First-principles data

When GeB4O7 (space group Pmn21) is calculated with HSE06 hybrid DFT, the calculated least direct gap is 6.75 eV, the calculated band gap with spin-orbit coupling is 6.43 eV, the density is 3.74 g/cm³ and the energy above competing phases is 39 meV/atom.
When Tl<sub>3</sub>AsO<sub>4</sub> (thallium(I) arsenate) (space group Pmn2<sub>1</sub>, #31) is calculated with HSE06 hybrid DFT, the calculated least direct gap is 3.88 eV, the calculated band gap with spin-orbit coupling is 3.23 eV, the density is 6.92 g/cm³ and the energy above competing phases is 44 meV/atom.
When Al<sub>31</sub>Ir<sub>32</sub>Zn (space group Im-3m, #229) is calculated with r2SCAN meta-GGA, the shear modulus is 135 GPa and the Young's modulus is 343 GPa.
When B<sub>8</sub>O<sub>21</sub>Rb<sub>16</sub> (space group P1, #1) is calculated with HSE06 hybrid DFT, the formation energy is -1.99 eV/atom.
When Ge<sub>6</sub>TiZr<sub>2</sub> (space group Cmcm, #63) is calculated with r2SCAN meta-GGA, the density is 7.01 g/cm³, the energy above competing phases is 31 meV/atom, the cohesive energy is 4.92 eV/atom and the states at Fermi level is 0.26 per eV per atom.
When LiNa<sub>2</sub>Sb (space group P6<sub>3</sub>/mmc, #194) is calculated with r2SCAN+rVV10, the volume is 25.4 Å³/atom.
When CrFe<sub>2</sub> (space group P-3m1, #164) is calculated with r2SCAN meta-GGA, the bulk modulus is 191 GPa.
When Nb<sub>3</sub>S<sub>6</sub>Ti (space group Pm, #6) is calculated with r2SCAN+rVV10 (remark: the magnetic order is undecided), the largest atomic moment is 0.21 μB, the magnetisation is 0.00 T, the size of the spin polarisation at Fermi level is 0.00 % and the lead of parallel spins over the best other order is -1 meV per magnetic atom.
We ran r2SCAN+rVV10 on N<sub>5</sub>Na<sub>2</sub>Y<sub>2</sub>Zr<sub>2</sub> (space group P-3m1, #164) and found that its net magnetic moment is 0.00 μB/atom.
We ran r2SCAN meta-GGA on the Pt<sub>2</sub>Ru<sub>3</sub> (0001) surface (space group P6<sub>3</sub>/mmc, #194) and found that its surface energy is 1.20 J/m2.
When Be<sub>3</sub>Te<sub>4</sub>Zn (space group I-42m, #121) is calculated with HSE06 hybrid DFT, the calculated band gap is 2.75 eV.
We ran r2SCAN meta-GGA on the Ba<sub>5</sub>O<sub>9</sub>Sn<sub>2</sub> (001) surface (space group I4/mmm, #139) and found that its ionization energy is 3.71 eV.